First-principles data

crystal; space group; case; theory; remark; result; expt.
Co9Mo; P-6m2, no. 187; -0.8% isotropic strain within the (0001) plane; EAM (force field); -; "energy relative to the unstrained cell 1.497 meV/atom; mean in-plane stress, positive in tension -2.608 GPa"; -
brookite TiO2; Pbca, no. 61; -2% uniaxial deformation along [001]; Buckingham (force field); -; "energy relative to the unstrained cell 2.775 meV/atom; uniaxial stress, positive in tension -4.237 GPa"; -
K2LiV3F12; R-3m; -; PBE+U; -; formation energy -3.21 eV per atom; -
Sc2PbSnO6; R-3; -; PBE; -; bulk modulus 122 GPa; -
gamma-GaSe; R3m; -; r²SCAN+D3(BJ); -; "shear modulus (Hill average) 19.69 GPa; Young's modulus (Hill average) 48.78 GPa; elastic constant C11 104.5 GPa; elastic constant C12 26.60 GPa; elastic constant C13 9.57 GPa"; -
LaTaCl8; P2; -; PBEsol; doubtful; hole mass (harmonic mean over directions) 4.029 m_e; -
ScInN2; P3m1, no. 156; +1% uniaxial deformation along [1-100]; PBEsol; doubtful; hole mass (harmonic mean over directions) 0.599 m_e; -
SiC; P-6m2, no. 187; -; LDA; -; mean electron effective mass 0.33 electron masses; SiC (alpha, wurtzite, P63mc): electron mass 0.6 m_e (300 K)
AlGa5P6; Pm, no. 6; -3% isotropic strain within the (001) plane; PBEsol; -; "lattice constant a 6.463 Å; lattice constant b 3.734 Å; lattice constant c 9.567 Å; density 4.038 g/cm³; mean distance to the nearest neighbour 2.313 Å; shortest distance from P to its first shell of neighbours 2.311 Å"; -
InGa3Se2S2; P3m1; +3% biaxial strain in the (0001) plane; HSE06@PBE; -; calculated smallest direct gap 1.001 eV; -
PbSnSe2; R-3m, no. 166; -1.2% isotropic strain within the (10-10) plane; PBEsol; -; volume 27.0 Å³ per atom; -
Pb4HgPd; I422, no. 97; +1% uniaxial deformation along [001]; PET-OMat-S (machine-learned potential); -; volume 27.6 Å³ per atom; -
AlCuCoTa; P4mm, no. 99; -; PET-OMat-S (machine-learned potential); -; volume 13.5 Å³ per atom; -
BiNa3O4; I-42m, no. 121; -; PBE; -; mean electron effective mass 0.52 electron masses; -
NbTaLi2O6; I4mm, no. 107; +1.5% biaxial strain in (001), no Poisson relaxation; PBEsol; -; "mean distance to the nearest neighbour 1.940 Å; shortest distance from Li to its first shell of neighbours 2.091 Å; longest distance from Li to its first shell of neighbours 2.091 Å"; -
Mn2RbF7; Cmmm, no. 65; -; PBE+U; -; "lattice constant a 6.294 Å; lattice constant b 12.45 Å; lattice constant c 3.874 Å"; -